Calculated properties

Within detailed balance with unit sticking on r2SCAN+rVV10//rev-vdW-DF2, acetylacetone (Hacac) adsorbed on the Mo(110) surface (Hacac: acetylacetone (enol)) (remark: the same calculation in rev-vdW-DF2 missed its lab check on binding energies) is found to have a desorption rate constant at 200 °C, log10(k/s⁻¹) of -11.6, a desorption rate constant at 300 °C, log10(k/s⁻¹) of -6.1 and a desorption rate constant at 400 °C, log10(k/s⁻¹) of -2.3.